DFT results

When single Ir atom on a pristine 2D GaSe sheet, one monolayer thick and freestanding is calculated with HSE06+rVV10 on r2SCAN+rVV10 geometries (remark: the same calculation in r2SCAN+rVV10 missed its lab check), the E_b at the lowest-energy site, relative to the free atom (positive = bound) is 5.91 eV.
We ran r2SCAN+rVV10 on the etch step *TaCl + *Cl → TaCl2(g) (the Ta is an adatom, and takes Cl from the terrace) on Ta(110) bearing 3.3 terrace Cl per nm² (1.23 nm² cell) (remark: not checked against measurements) and found that its reaction energy with the adsorbed products as the final state is -0.11 eV.
When the reaction Cu* + BCl3(g) → [1 B in Cu's place, with 2 Cl adsorbed]* + CuCl(g) at a top Cu atom (originally bonded to 1 O) on bare (111) facet of Cu2O (1.24 nm² cell) is calculated with HSE06-D3(BJ)//r2SCAN+rVV10 (remark: not checked against measurements; a state may be metastable; its electronic state is in doubt), the conversion energy ΔE_conv is -1.61 eV.
We ran LAK on r2SCAN geometries on a Zn atom (bonded to 4 O at 1.92 to 2.01 Å) in non-crystalline Ga-Zn oxide of metal composition Ga:Zn = 2:1 (defect-free, quenched sample 2) (remark: such values missed their lab check; a learned potential made the glass) and found that its ⁶⁷Zn NMR quadrupolar coupling parameter C_Q is 10.3 MHz.
When SiH2I2 adsorbed on Si-terminated PtSi(011) (axes b < a < c) is calculated with detailed balance with unit sticking on r2SCAN+rVV10//rev-vdW-DF2 (remark: the same calculation in rev-vdW-DF2 missed its lab check on binding energies), the log10 of the rate constant for desorption in s⁻¹ at 200 °C is 10.5, the log10 of the rate constant for desorption in s⁻¹ at 300 °C is 11.5 and the log10 of the rate constant for desorption in s⁻¹ at 400 °C is 12.2.
We ran r2SCAN ΔSCF on the H-Hf pair (H_i–Hf_Al) in α-Al2O3 in R-3c (charge 0, atom: Al with 1 H at 1.77 Å and 6 O at 1.88 to 2.06 Å, 1.8 Å from the defect) (remark: such values missed their lab check, which had only other elements) and found that its ΔE_B(Al 2p) relative to the perfect crystal is 0.11 eV, its Al 2p BE shift due to initial-state effects, relative to the perfect lattice is 0.25 eV and its final-state relaxation contribution to the Al 2p BE shift from the perfect-lattice value is -0.14 eV.
When Ge on Si's site next to interstitial H in alpha-quartz SiO2 in P3221 (charge -1) is calculated with r2SCAN meta-GGA, the Bader charge of one Si atom 3.3 Å from the defect center is 3.24 e, the ⟨q_Bader⟩ over 2 O atoms at 3.5 Å from the defect centre is -1.63 e, the Bader charge of one O atom 3.7 Å from the defect center is -1.64 e, the Bader charge of one O atom 3.8 Å from the defect center is -1.64 e, the Bader charge of one O atom 4.2 Å from the defect center is -1.65 e and the Bader charge of one O atom 4.3 Å from the defect center is -1.63 e.
We ran PBEsol ΔSCF on r2SCAN+rVV10 geometries on a W atom (in C5O5W; bonded to 5 C, and to 3 Cu of the surface) of reacted W(CO)6 (split into C5O5W (on Cu) and CO (on Cu)) on bare Cu(111) (coverage 1.14 per nm²) (remark: its lab check passed, but had no case like this; its calibration, in a metal, may not carry over; other products may be lower; less sure for a transition metal in a compound) and found that its BE(W 4f7/2) relative to the Fermi edge with single-line experimental calibration is 31.17 eV.
We ran ωB97M-V//ωB97X-D3(BJ) on gaseous BCl2(OMe2) (name: dichloro(dimethyl ether)boron) (remark: not checked against measurements) and found that its adiabatic electron affinity (optimised anion fragmented but still loosely held together) is 2.22 eV.
We ran rev-vdW-DF2 on Br loss from SiBrCH3* to give SiCH3* and Br* on the Si-terminated (210) facet of TiSi (axis convention b < c < a) (remark: this method missed its lab check) and found that its energy barrier for the surface reaction from the adsorbed initial state is 0.16 eV.
When the N-for-O substitution in amorphous Ga-Zn oxide with 1 Ga to every 2 Zn (at an O site originally bonded to Zn at 1.90 Å, Zn at 1.92 Å, Zn at 1.95 Å, Zn at 2.04 Å) is calculated with HISS (remark: a learned potential made the glass; not checked against measurements, and a related check on crystals missed; a single hole may be bound too weakly; one site in one model), the effective correlation energy U is 0.51 eV.
When substitutional F on the O site in m-HfO2 (charge +1, at a 3-fold site of O, C1 symmetry, atom: the defect's F, with 3 Hf and 2 O as neighbours) is calculated with r2SCAN meta-GGA, the on-site force constant along the stiffest axis (all other atoms fixed) is 15.4 eV/Å², the second-largest eigenvalue of the single-atom Hessian (all other atoms frozen) is 8.63 eV/Å² and the smallest eigenvalue of the on-site force-constant matrix with all other atoms held fixed is 3.07 eV/Å².